Calculated properties

DFT-r2SCAN predicts that orthorhombic SrSnO3 in No. 62 has a density of 6.37 g/cm³, an energy above competing phases of -39 meV/atom and a cohesive energy of 5.20 eV/atom. Experiment gives it a density of 6.56 g/cm³ (orthorhombic, powder, X-ray density). DFT-PBE predicts that Ta3Nb2VSi2 in C2 has a density of 10.47 g/cm³, a cohesive energy of 6.99 eV/atom and a states at Fermi level of 0.82 per eV per atom. r²SCAN+rVV10 predicts that TaSiICl7 in No. 6 has a density of 3.41 g/cm³, an energy above competing phases of 26 meV/atom and a cohesive energy of 3.79 eV/atom. r²SCAN+rVV10 predicts that YAgSe2 in No. 113 has a density of 6.09 g/cm³ and a cohesive energy of 4.66 eV/atom. As measured, YAgSe2 (orthorhombic, AgErSe2 type, P212121) has a density of 5.79 g/cm³ (X-ray density). DFT-r2SCAN gives Cu2MnF6 in No. 14 a density of 4.62 g/cm³, an energy above competing phases of 3 meV/atom, a cohesive energy of 4.00 eV/atom and a states at Fermi level of 0.12 per eV per atom. DFT-r2SCAN gives Sc4P in No. 57 a density of 3.17 g/cm³, an energy above competing phases of 73 meV/atom, a cohesive energy of 4.54 eV/atom and a states at Fermi level of 0.73 per eV per atom. DFT-r2SCAN predicts that Li2Mn3CuP3 in No. 44 has a density of 3.97 g/cm³, an energy above competing phases of 52 meV/atom and a cohesive energy of 3.58 eV/atom. DFT-r2SCAN gives Eu2GaO4 in No. 139 a density of 8.15 g/cm³, a cohesive energy of 5.52 eV/atom and a states at Fermi level of 1.11 per eV per atom.